First-principles data

[r2SCAN+rVV10] CsHg2Br5 (P21/m): specific heat at constant volume at 298 K = 0.210 J/g·K
[HSE06 with spin–orbit coupling] Ag2In2SiSe6 (Cc), electrons: thermoelectric power at 600 K and a carrier density of 1e+18 cm⁻³ = -363 uV/K, thermoelectric power at 600 K and a carrier density of 1e+19 cm⁻³ = -178 uV/K, thermoelectric power at 600 K and a carrier density of 1e+20 cm⁻³ = -59 uV/K